Q: What does MACE-MPA-0 (machine-learned potential) give for Al₅As₂P₃ (space group R3m)?
A: The bulk modulus B is 92 GPa.

Q: What does DFT-PBE give for Al₅As₄P (space group Imm2)?
A: The bulk modulus B is 70 GPa.

Task: estimate the PET-OMat-S (machine-learned potential) result for Pt6Ag5Au (space group I4/mmm).
Answer: bulk modulus B 144 GPa

Q: What does PBE+D3(BJ) give for CrMoO₅S (space group Pm)?
A: The bulk modulus B is 19 GPa.

Q: What does PET-OMat-S (machine-learned potential) give for IrO₈Ru₂W (space group P2/m)?
A: The bulk modulus B is 242 GPa.

Task: estimate the CHGNet 0.3.0 (machine-learned potential) result for NaAgTiWO6 (space group R3).
Answer: bulk modulus B 100 GPa

Q: What does MACE-MPA-0 (machine-learned potential) give for Nb₂O₈TiZr (space group I4/mmm)?
A: The bulk modulus B is 254 GPa.

In the lab, RbMnF3 (Pm-3m) shows a bulk modulus of 67.23 GPa (perovskite (cubic), 295 K, adiabatic, ultrasonic pulse).
Task: estimate the DFT-PBEsol result for perovskite rubidium trifluoromanganate (remark: not the ground state).
Answer: bulk modulus B 86 GPa

Task: estimate the MACE-MPA-0 (machine-learned potential) result for Ge₂Si₄W₃ (space group C2/m).
Answer: bulk modulus B 261 GPa

Q: What does SevenNet-0+D3(BJ) (machine-learned potential) give for Cu₃In₂O₆Y (space group C2/m)?
A: The bulk modulus B is 127 GPa.

Task: estimate the DFT-PBEsol result for BrCdO₂Y (space group P2₁/m).
Answer: bulk modulus B 52 GPa

Q: What does DFT-PBE give for In3GaAs2Sb2 (space group Fmm2)?
A: The bulk modulus B is 44 GPa.

Q: What does PET-MAD-S 1.6 (machine-learned potential) give for Si₆Ti₆V₃W (space group P312)?
A: The bulk modulus B is 156 GPa.

Q: What does EAM (force field) give for Pd₂Pt₃ (space group C2/m)?
A: The bulk modulus B is 279 GPa.

Task: estimate the PET-OMat-S (machine-learned potential) result for Bi₂Ni₃Sn₂ (space group C2/m).
Answer: bulk modulus B 81 GPa

Q: What does DFT-PBEsol give for CaHfRb₂Se₄ (space group C2/m)?
A: The bulk modulus B is 39 GPa.

Task: estimate the DFT-r2SCAN result for AgCa (space group R3̄m).
Answer: bulk modulus B 40 GPa

Task: estimate the SevenNet-0 (machine-learned potential) result for VSn3O8 (space group Immm).
Answer: bulk modulus B 172 GPa

Task: estimate the MACE-MPA-0 (machine-learned potential) result for GaMnSn (space group P4/nmm).
Answer: bulk modulus B 57 GPa

Q: What does MACE-MPA-0 (machine-learned potential) give for AlAsTi₂ (space group Imm2)?
A: The bulk modulus B is 137 GPa.

Task: estimate the SevenNet-0 (machine-learned potential) result for AsB₄N₂P (space group P3m1) (remark: doubtful: it relaxed to a cell whose proportions differ from the given one's by over 8%).
Answer: bulk modulus B 320 GPa

Task: estimate the PET-OMat-S (machine-learned potential) result for FeSeTe (space group Pmn2₁).
Answer: bulk modulus B 114 GPa

Task: estimate the MACE-MPA-0+D3(BJ) (machine-learned potential) result for In3Ga3P2Sb4 (space group Cm).
Answer: bulk modulus B 54 GPa

Task: estimate the DFT-PBE result for BO₂SSc (space group Cc).
Answer: bulk modulus B 112 GPa